We ran DFT (r2SCAN) on cubic CaRh₃C in Pm3̄m and found that its formation energy is -0.29 eV/atom.

We ran DFT (r2SCAN) on CsGaS₂-mC16 and found that its formation energy is -1.25 eV/atom.